Compound; Case; Theory; Remark; ΔEB(Hf 4f) relative to the average inside defect-free monoclinic HfO2 [eV]
m-HfO2(001) on a-SiO2; "Hf atom (bonded to 6 O at 1.99 to 2.24 Å; 2.1 Å from the defect's centre; 1.1 Å into the monoclinic HfO2 from the interface) at an O vacancy (charge +2; 0.6 Å into the amorphous SiO2 from the interface) in a stack"; r2SCAN ΔSCF on HSE06 geometries; "atoms' shifts narrowly missed their lab check; one small model of the interface; the frozen core made Hf's shifts 21% too large in test molecules"; 1.29